Calculated properties

Cr2NiRh5 (I4/mmm, no. 139) was studied in DFT (r2SCAN), where its universal anisotropy index equals 0.65.
Na2PuAlH8 (P2/m, no. 10) was studied in r2SCAN shifted to the HSE06 gap, where its direct absorption at 589 nm equals 13 per μm.
Within DFT (r2SCAN), Co2Pd9Au (P4/mmm) is found to have a quadrupole coupling size (Au) of 29.2 MHz and a highest NQR line (Au) of 14.6 MHz.
Within r2SCAN + SOC, Ba2InGaS5 (Cmc21, no. 36) is found to have a undoped carriers of each sign (900 K) of 5.9e+14 per cm³.
TiCo6Al5 (Cmmm, no. 65) was studied in r2SCAN + SOC, where its magnetic anisotropy constant equals 0.019 MJ/m³ and its magnetic anisotropy energy equals 0.0027 meV per magnetic atom.
Within DFT (r2SCAN), the interface between a-Al0.9Nb0.1O1.6 and GaN (remark: a learned potential made the glass) is found to have an insulator density of 3.175 g/cm³ and an insulator's optical permittivity of 2.882.
ordered AgAlTe0.5Se1.5 (C2, no. 5) was studied in r2SCAN+rVV10, where its rms displacement at 298 K (Te, a) equals 0.150 Å, its rms displacement at 298 K (Te, b) equals 0.118 Å, its rms displacement at 298 K (Te, c) equals 0.124 Å, its rms displacement at 298 K (Se, a) equals 0.123 Å, its rms displacement at 298 K (Se, b) equals 0.121 Å and its rms displacement at 298 K (Se, c) equals 0.120 Å.
The 197Au Mössbauer spectrum of La5Au2C2 (Pbam) was studied in DFT (r2SCAN), where its quadrupole splitting (Au) equals 3.25 mm/s, its field gradient Vzz (Au) equals 28.6 ×10²¹ V/m² and its field gradient's asymmetry (Au) equals 0.67.
N_i diffusion in hafnia (P21/c, no. 14) (monoclinic, 3- charge state) was studied in hybrid DFT (HSE06) (remark: The forms with the most distant displaced atom had only the larger supercell's lighter search, so a lower path is likelier than usual), where its migration barrier (along [0 0 1]) equals 1.33 eV.
Within MS2, cadmium antimonide (Pbca, no. 61) is found to have a formation energy of 0.0 eV per atom. As measured, it has a formation enthalpy of -15.1 kJ/mol (298 K).
Within r2SCAN with HSE06 band edges, a nitrogen-on-oxygen substitution (NO) in calcium tin oxide (R-3, no. 148) is found to have an emission width at 300 K (hole capture at charge -1) of 0.60 eV.
Within DFT (r2SCAN), TaVB3 (Cmcm, no. 63) is found to have a lowest plasmon of 23.08 eV.
Hf2ZrCoIr2Al3 (Amm2, no. 38) was studied in DFT (r2SCAN), where its field gradient Vzz (Ir) equals 43.0 ×10²¹ V/m², its field gradient's asymmetry (Ir) equals 0.04, its quadrupole coupling size (Ir) equals 848 MHz and its highest NQR line (Ir) equals 424 MHz.
ordered Bi2Te1.5Se1.5 (Cm, no. 8) was studied in r2SCAN + SOC (remark: The undoped crystal's own electrons and holes change the coefficient by 10 μV/K or more up to 10¹⁸ per cm³ at 300 K, up to 10¹⁹ at 600 K and up to 10²⁰ at 900 K, and the second set's often at heavier doping and lower temperature too. Those values, of which some even have their sign reversed, hang on the gap, and on giving electrons and holes the same relaxation time. r2SCAN usually makes a gap too narrow. HSE06 gives these bands a gap of 0.21 eV), where its undoped Seebeck coefficient (300 K) equals -7 μV/K, its undoped Seebeck coefficient (600 K) equals -9 μV/K and its undoped Seebeck coefficient (900 K) equals -15 μV/K.
The hafnium vacancy (VHf) in alpha-NaFeO2-type SrHfN2 was studied in hybrid DFT (HSE06) (remark: further charges may be stable), where its transition level above valence band (+4/+2) equals 0.43 eV and its transition level below conduction band (+4/+2) equals 0.76 eV.
Within DFT (r2SCAN), YPt2Al5 (Immm, no. 71) is found to have a field gradient Vzz (Pt) of -2.05 ×10²¹ V/m² and a field gradient's asymmetry (Pt) of 0.66.
CuP2 (P21/c) (on the r2SCAN structure) was studied in G0W0@r2SCAN, plus r2SCAN's shift by spin-orbit coupling, where its calculated least direct gap equals 1.46 eV.
Within HSE06 + SOC, hole-type charge carriers in covellite copper monosulfide is found to have a Seebeck coefficient at 600 K (doping 1e+21 per cm³) of 6 μV/K.
La2AlTe (Cmcm, no. 63) was studied in r2SCAN+rVV10, where its magnetic moment equals 0.0 μB per atom.
The oxygen self-interstitial (O_i) in aluminium tantalate (C2/m, no. 12) (in the growth that favours it most) was studied in r2SCAN with HSE06 band edges (remark: further charges may be stable), where its formation energy with Fermi level at valence band top (charge +1) equals 0.88 eV.
Within r2SCAN+rVV10, Ag2U3S8 (C2/m, no. 12) is found to have a band centre from the valence band top (filled shells, S 3p) of -2.92 eV.
A neutral Ag vacancy in Zr5Os4Ag (P4/mmm) (Ag-rich) was studied in DFT (r2SCAN) (remark: ends as Os on Ag's site beside a vacancy of Os), where its formation energy equals 0.6 eV.
orthorhombic vanadium(IV) oxide sulfate (at 300 K) was studied in r2SCAN+U, where its lattice thermal conductivity (a) equals 4.5 W/(m K), its lattice thermal conductivity (b) equals 5.7 W/(m K) and its lattice thermal conductivity (c) equals 2.8 W/(m K).
BaAuSi (P-6m2, no. 187) was studied in DFT (r2SCAN), where its daylight through a 10 nm film equals 38 %.